InGaZnO4 in a low-density amorphous state at 4.75 g/cm³, metal with a share of the trapped electrons at interstitial H (charge -1; with two electrons trapped on metals) by r2SCAN ΔSCF (remark: not checked against measurements; a learned potential made the glass; without the cell's charged background, about 0.2 eV higher per unit of positive charge; some sites may ionize in a larger cell; most sites include a lasting rearrangement of the glass; most sites are probably less stable than at charge +1) => mean shift in Ga 2p core-electron binding energy (ΔCEBE) across 5 sites where the atom is gallium, measured from that element's average in the defect-free film -0.74 eV, ΔEB(Ga 2p) relative to the Ga average in the defect-free film (minimum of 5 Ga sites) -1.06 eV, Ga 2p core-level binding energy shift relative to the Ga average in the defect-free film (maximum over 5 sites where the atom is Ga) -0.52 eV